When the band of the symmetric C-H stretch of CH3 bonded to O (3 modes per cell) at the reacting site before the step O-Hf(OMe)3* + H2S → O-Hf(OMe)2(SH)* + MeOH (earlier: Hf(OMe)4 monomer binds at O-H and loses OMe as MeOH) on alpha-cristobalite SiO₂ (101) surface carrying 4.9 × 10¹⁴ single silanols/cm² (in-plane cell area of 1.6 nm²) is calculated with r2SCAN+rVV10 (remark: such values missed their lab check in r2SCAN+rVV10), the harmonic band position averaged over modes with intensities as weights is 2987 1/cm, the Morse estimate of the anharmonic vibrational wave number is 2855 1/cm and the ω_harm (D in place of H) is 2138 1/cm.